DFT results

compound & symmetry & theory & result \\
\hline
Na2TaNbO6 & R3 & HSE06@PBE & calculated E$_{gap}$ 4.70 eV \\
ZrNbO$_4$ & P4/mmm & PET-OMat-S (machine-learned potential) & mean atomic volume 10.9 Å3/atom \\